Computed values

Q: What does DFT-PBEsol give for a neutral Cd interstitial in CdHg2SeTe2 (Cm) (36-atom cell, from the pure elements) (remark: doubtful)?
A: The formation energy is 1.2 eV.

Task: estimate the rMS-RPBEl result for a neutral Pt vacancy (site 2 of 4) in Hf2Pt9Ga (P4/mmm) (24-atom cell, from the pure elements) (remark: doubtful: it includes the strain energy of another functional's geometry).
Answer: formation energy 2.3 eV

Task: estimate the DFT (LDA) result for a neutral selenium interstitial in La5PSe4 (I4/mmm) (30 atoms per supercell, pure elements as reference) (remark: doubtful: it includes the strain energy of another functional's geometry).
Answer: formation energy 0.3 eV

Q: What does rSCAN give for a neutral missing bromine atom (next to 1 Sc) in KNa2ScBr6 (R3) (40 atoms per supercell, pure elements as reference) (remark: doubtful: it includes the strain energy of another functional's geometry)?
A: The formation energy is 3.9 eV.

Task: estimate the DFT (LDA) result for neutral antisite germanium on the manganese sublattice in CaCoMnGe2 (I-4m2) (25 atoms per supercell, pure elements as reference) (remark: doubtful: it includes the strain energy of another functional's geometry).
Answer: formation energy 0.8 eV

Task: estimate the DFT-PBEsol result for a neutral Al-on-Ir antisite in Zr3Ir2RhAl3 (P31m) (27-atom cell, from the pure elements).
Answer: formation energy 1.3 eV

Task: estimate the r2SCAN+rVV10 result for a neutral missing platinum atom (site 3 of 4) in Pt4SSe4Te3 (Pm) (24 atoms per supercell, pure elements as reference).
Answer: formation energy 2.8 eV

Q: What does DFT-HSE06 give for a neutral missing lithium atom in LiLa2SbO6 (P2_1/c) (40 atoms per supercell, pure elements as reference) (remark: doubtful: it includes the strain energy of another functional's geometry)?
A: The formation energy is 6.1 eV.

Q: What does DFT-r2SCAN give for a neutral missing titanium atom in Ti2RuRh (Fm-3m) (32 atoms per supercell, pure elements as reference)?
A: The formation energy is 2.0 eV.

Task: estimate the r2SCAN+SOC result for a neutral boron interstitial in TaNiP (Pnma) (24 atoms per supercell, pure elements as reference).
Answer: formation energy 3.4 eV

Task: estimate the DFT (LDA) result for a neutral O interstitial in RuRh7 (Fm-3m) (32-atom cell, Rh-rich) (remark: doubtful: it includes the strain energy of another functional's geometry).
Answer: formation energy -0.1 eV

Task: estimate the DFT-PBEsol result for a neutral H interstitial in CdO (P63mc) (32-atom cell, O-rich).
Answer: formation energy -0.4 eV

Q: What does DFT (LDA) give for a neutral Ag vacancy in AgS2 (Pa-3) (24-atom cell, S-rich) (remark: doubtful: it includes the strain energy of another functional's geometry)?
A: The formation energy is 0.5 eV.

Task: estimate the DFT (LDA) result for a neutral As vacancy (site 4 of 5) in Al2B4PAs5 (Cm) (36-atom cell, from the pure elements) (remark: doubtful: it includes the strain energy of another functional's geometry).
Answer: formation energy 2.6 eV

Task: estimate the DFT-r2SCAN result for a neutral missing strontium atom (site 1 of 4) in Sr4Ti4O11 (Pmm2) (38 atoms per supercell, pure elements as reference) (remark: doubtful: it includes the strain energy of another functional's geometry).
Answer: formation energy 3.4 eV

Q: What does TM give for a neutral bismuth interstitial in Y4Bi3 (I-43d) (28-site supercell, μ_Y at the Y-rich limit) (remark: doubtful: it includes the strain energy of another functional's geometry)?
A: The formation energy is 4.8 eV.

Task: estimate the mBEEF result for a neutral missing sulfur atom (site 3 of 3) in In4Ga4S3Se5 (P3m1) (48 atoms per supercell, pure elements as reference) (remark: doubtful: it includes the strain energy of another functional's geometry).
Answer: formation energy 2.9 eV

Q: What does DFT-HSE06 give for a neutral carbon interstitial in Y7Pt3 (P6_3mc) (40-site supercell, μ_Pt at the Pt-rich limit) (remark: doubtful: it includes the strain energy of another functional's geometry)?
A: The formation energy is -0.6 eV.

Task: estimate the PET-MAD-S 1.6 (machine-learned potential) result for a neutral In-on-Zn antisite (site 2 of 2) in MgRh4Zn2In (P4/mmm) (32-atom cell, from the pure elements).
Answer: formation energy -0.2 eV

Task: estimate the PET-OMat-S (machine-learned potential) result for a neutral missing strontium atom (site 2 of 2) in Sr8BiSb5 (I-4) (28 atoms per supercell, pure elements as reference).
Answer: formation energy 3.2 eV

Q: What does r2SCAN+rVV10+SOC give for neutral antisite selenium on the lead sublattice (site 4 of 4) in Pb8S5Se3 (P-1) (32 atoms per supercell, pure elements as reference) (remark: doubtful: it includes the strain energy of another functional's geometry)?
A: The formation energy is 2.1 eV.

Task: estimate the DFT (LDA) result for a neutral missing hafnium atom in K2PbHfSe4 (P2/m) (32 atoms per supercell, pure elements as reference) (remark: doubtful: it includes the strain energy of another functional's geometry).
Answer: formation energy 6.5 eV

Task: estimate the PET-OMat-S (machine-learned potential) result for a neutral missing antimony atom (site 2 of 2) in In5AsSb4 (C2/m) (30 atoms per supercell, pure elements as reference).
Answer: formation energy 0.4 eV

Q: What does WC give for a neutral missing oxygen atom (site 3 of 3) in Ba2LaTi2O7 (I4/mmm) (24 atoms per supercell, pure elements as reference) (remark: doubtful: it includes the strain energy of another functional's geometry)?
A: The formation energy is 6.1 eV.

Q: What does DFT-PBEsol give for a neutral missing indium atom (12-fold site) in ZrIrIn5 (P4/mmm) (28 atoms per supercell, pure elements as reference)?
A: The formation energy is 0.4 eV.

Task: estimate the DFT (LDA) result for a neutral Cd interstitial in MgCd2SeTe2 (C2) (24-atom cell, from the pure elements) (remark: doubtful: it includes the strain energy of another functional's geometry).
Answer: formation energy 0.9 eV

Q: What does DFT-PBEsol give for a neutral hydrogen interstitial in TaVRh6 (P4/mmm) (32 atoms per supercell, pure elements as reference)?
A: The formation energy is 0.0 eV.

Q: What does PET-OMat-S (machine-learned potential) give for a neutral missing scandium atom (11-fold site) in Sc5Pd2As (Fmmm) (32 atoms per supercell, pure elements as reference)?
A: The formation energy is 2.1 eV.

Q: What does DFT-PBEsol give for a neutral missing niobium atom (site 5 of 6) in Nb3Se5 (P1) (48-site supercell, μ_Nb at the Nb-rich limit)?
A: The formation energy is 4.0 eV.

Q: What does r2SCAN+SOC give for a neutral zinc interstitial in La2PdZn4Ga3 (P-4m2) (30 atoms per supercell, pure elements as reference)?
A: The formation energy is 1.1 eV.

Q: What does MS1 give for a neutral H interstitial in Ba5Pd2Sn (Fmmm) (32-atom cell, from the pure elements) (remark: doubtful: it includes the strain energy of another functional's geometry)?
A: The formation energy is -1.0 eV.

Q: What does rev-vdW-DF2 give for a neutral nitrogen interstitial in CaLa2Zn (P4/mmm) (32 atoms per supercell, pure elements as reference) (remark: doubtful: it includes the strain energy of another functional's geometry)?
A: The formation energy is -2.5 eV.